First-principles data

According to r²SCAN+rVV10, a vacuum-separated Hf0.5Zr0.5O2 (011) slab containing 8 cation planes and constructed from the non-centrosymmetric orthorhombic structure (space group Pca2_1) (polar axis c, Hf and Zr in alternate planes, at -3% biaxial strain, with 1 × (OH⁻ added on the positive face and H⁺ added on the negative face) per 35 Å² cell) (remark: not checked against measurements) has a percent change in the distance between cation planes 7 and 8 with respect to the bulk (counting from the positively polarized surface) of -9.5 %.

According to r²SCAN+rVV10, a vacuum-separated ZrO2 (111) slab containing 10 cation planes and constructed from the non-centrosymmetric orthorhombic structure (space group Pca2_1) (polar axis [001], no adsorbates) (remark: this method missed its lab check) has a percent change in the distance between cation planes 7 and 8 with respect to the bulk (counting from the positively polarized surface) of 0.8 %, a percent change in the distance between cation planes 8 and 9 with respect to the bulk (counting from the positively polarized surface) of 0.6 % and a percent change in the distance between cation planes 9 and 10 with respect to the bulk (counting from the positively polarized surface) of 0.1 %.